Computed values

HSE06 run on PtTeSe (P3m1) finished: volume = 23 Å³/atom
HSE06 run on rhombohedral AlRhF₆ (#148) (remark: doubtful: it includes the strain energy of another functional's geometry) finished: energy of mixing from RhF3 and AlF3 in the R-3c structure = 30.10 meV/atom
GGA-PBEsol run on orthorhombic TaRh₂ (#65) finished: volume = 15 Å³/atom
RPA@r2SCAN run on rhombohedral Ta₂WB₆ (#166) (remark: doubtful: the cell and its end members may not have kept one structure) finished: energy of mixing from TaB2 and WB2 in the P6/mmm structure = 0.540 meV/atom